First-principles data

RbCuGa2Br8 (P-3) by r²SCAN+rVV10 -> hole mass (in the ab plane) 14 m_e, hole mass (along c) 12 m_e
K2TeBr2Cl4 (I4/m) by r²SCAN+rVV10 -> hole mass (in the ab plane) 2.7 m_e, hole mass (along c) 0.79 m_e
NiSiF6 (R-3) by r²SCAN+U -> hole mass (in the ab plane) 6.8 m_e, hole mass (along c) 5.2 m_e
ZnAl<sub>2</sub>Se<sub>2</sub>S<sub>2</sub> (C2) by r²SCAN -> hole mass (along a) 0.44 m_e, hole mass (along b) 3.9 m_e, hole mass (normal to the ab plane) 8.6 m_e
C<sub>12</sub>H<sub>14</sub>Cl<sub>2</sub>N<sub>2</sub>Pd (P-1) by r²SCAN+rVV10 -> hole mass (at 10° from [101]) 46 m_e
CaCrAs2O7 (P21/c) by r²SCAN+U -> hole mass (along b) 9.0 m_e, hole mass (at 7° from the normal to the bc plane) 20 m_e
Hf<sub>2</sub>ON<sub>2</sub> (P1) by r²SCAN -> hole mass (at 18° from [1−10]) 1.0 m_e, hole mass (at 18° from the normal to the ab plane) 1.4 m_e, hole mass (at 2° from [110]) 7.6 m_e
Y<sub>2</sub>PaMoO<sub>8</sub> (Cmmm) by r²SCAN -> hole mass (along c) 1.6 m_e, hole mass (along b) 7.5 m_e
RbTiIO6 (P312) by r²SCAN -> hole mass (in the ab plane) 7.0 m_e, hole mass (along c) 20 m_e
HgZnS<sub>2</sub> (P3m1) by r²SCAN -> hole mass (in the ab plane) 0.92 m_e, hole mass (along c) 1.8 m_e
C<sub>10</sub>H<sub>13</sub>ClN<sub>2</sub>O<sub>4</sub> (P2<sub>1</sub>) by r²SCAN+rVV10 -> hole mass (along b) 3.3 m_e, hole mass (along a) 9.2 m_e
KMg<sub>2</sub>FeAlSi<sub>3</sub>O<sub>12</sub> (P1) by r²SCAN+U -> hole mass (along a) 1.5 m_e
Pb<sub>2</sub>MgPuO<sub>8</sub> (Cmmm) by r²SCAN -> hole mass (along a) 2.9 m_e, hole mass (along b) 4.8 m_e, hole mass (along c) 43 m_e
MnTcBr<sub>6</sub> (P-31m) by r²SCAN+U+rVV10 -> hole mass (in the ab plane) 3.1 m_e, hole mass (along c) 3.5 m_e
RbPtAtO6 (P312) by r²SCAN -> hole mass (in the ab plane) 3.4 m_e, hole mass (along c) 19 m_e
GaBO3 (Pnma) by r²SCAN -> hole mass (along b) 3.2 m_e, hole mass (along c) 8.2 m_e, hole mass (along a) 10 m_e